[r2SCAN+rVV10] LaYPt4Ni6 (Immm) (remark: doubtful: it includes the strain energy of another functional's geometry): ΔHf = -0.51 eV/atom
[rVV10] IrSnS4 (C2/m): ΔHf = -0.46 eV/atom
[rev-vdW-DF2] VSn2Se6 (P-31m): ΔHf = -0.41 eV/atom
[DFT-HSE06] ordered Ta0.5Nb0.5Mo (Cmm2) (remark: doubtful: it includes the strain energy of another functional's geometry): ΔHf = -0.07 eV/atom